DFT results

We ran r2SCAN meta-GGA on an Al4AgYGe2(10-10) slab (R-3m, #166) (4.9 Å thin film) and found that its surface energy is 1.2 J/m2.